Calculated properties

PBEsol gives the (100) surface of AuMgZn₂ [I4̄m2] (thickness t = 6.1 Å) a work function of 4.1 eV.

HSE06 predicts that the (100) surface of LaNNi₂Sb [Cmcm] (thickness t = 7.5 Å) has a work function of 4.1 eV.